Computed values

We ran r²SCAN on Fe2NiB(0 1 1) (#62) (slab: large) and found that its energy of oxygen adsorption with the regularized-restored SCAN (r²SCAN) functional is -0.875 eV. When Ba3Fe2WO9 (#186) is calculated with r²SCAN, the mean atomic volume is 13.6 A^3/atom. When Ba2Mg3F10 (C2/m) is calculated with r²SCAN+rVV10, the theoretical density is 4.58 g/cm^3, the formation energy with respect to competing phases is -3 meV/atom and the cohesive energy (E_coh) is 5.29 eV per atom. We ran r²SCAN on MgPd6Sn (#123) and found that its net spin moment is 0.00 Bohr magnetons per atom. When FeNbO4 (iron(III) niobate) (#109) is calculated with r²SCAN, the ΔEf is -2.36 eV per atom. When Ti5NbC3(0 0 1) (#12) is calculated with r²SCAN, the E_vac − EF is 4.37 eV. When the Co_Sn defect in Al2SnO5 (#63) is calculated with the study of a defect (r²SCAN, against HSE06's band edges), the defect formation energy E_f (EF at midgap, most favorable chemical potentials) is 0.89 eV. We ran r²SCAN on Sc5ZrN6(1 0 -1) (#12) and found that its γ_surf is 1.43 J/m². When the V_O^{0} defect in Pb3ZrTi2O9 (#25) is calculated with r²SCAN+U, the change in net magnetic moment per vacancy is 0.00 μ_B. We ran r²SCAN+rVV10 on GaS2 (#12) and found that its theoretical density is 3.83 g/cm^3, its formation energy with respect to competing phases is 151 meV/atom and its cohesive energy (E_coh) is 3.59 eV per atom. We ran r²SCAN+rVV10 on TbPtIn5 (#123) and found that its B0 is 81 GPa. When WFeB (Pnma) is calculated with r²SCAN, the B0 is 286 GPa. When Ni2ZnP(0 1 1) (#62) (without spin polarization) is calculated with r²SCAN, the E_vac − EF is 4.24 eV. When CuPN2 (#122) is calculated with r²SCAN, the mean atomic volume is 9.6 A^3/atom. We ran r²SCAN on the Co_i defect in Mo2GaC MAX phase and found that its binding energy of a single interstitial Co atom is -1.11 eV, its excess volume of the cell with one added Co atom over the pristine cell is 7.0 Å3 and its change in total magnetic moment of the cell on adding one Co atom is 0.00 μ_B. We ran r²SCAN+rVV10 on HfGe2F8 (C2/m) and found that its mean atomic volume is 15.0 A^3/atom.